Simulation summary

Formula & Space group & Case & Method & Mean entropy change from 30 to 60 K in 5 T [J/(kg K)] & Largest entropy change in 5 T [J/(kg K)] & Curie temperature by Monte Carlo [K] \\
\hline
LiEuN & P4$_{2}$/mmc & low: 30, high: 60, field: 5 & UppASD & 14.9 & 21.1 & 53 \\